DFT results

compound  system  functional  remark  segregation energy from the same defect in bulk MoSi2 (negative if bound) [eV]
diffusion of the Mo self-interstitial along the coincidence interface of tetragonal MoSi2(110) with N-terminated wurtzite AlN(000-1)  matched at 4:9 surface cells, rotated by 0.1°, AlN strained by -2.8% and -3.1%  DFT (PBEsol)  the same calculation in r2SCAN missed its lab check; an idealized interface; the defect's lowest form includes an antisite, and might come apart  -6.86